First-principles data

Compound & Space group & Functional & Shear modulus of elasticity [GPa] & Young's modulus (Y) [GPa] \\
\hline
LaMg3 & Fm-3m & r2SCAN & 29 & 70 \\
YBe3O3F3 & R3 & r2SCAN & 72 & 182 \\
PdSbAs & P213 & r2SCAN & 48 & 124 \\
Ag2CuO4 & P-1 & r2SCAN+U & 24 & 66 \\
B3ON2F & Pmmn & r2SCAN+rVV10 & 35 & 87 \\
TiTa2W3RuOs2Sn & P4/nmm & r2SCAN & 127 & 330 \\
InSn2SbO8 & Immm & r2SCAN & 87 & 227 \\
VCrAlB2 & Cmcm & r2SCAN & 169 & 393 \\